derived from the RPA on formation and cohesion (on PBEsol's orbitals) gives Ga3Ti2 (P4/m) an E_form(RPA) of the compound, normalized to one Ga atom of -0.83 eV.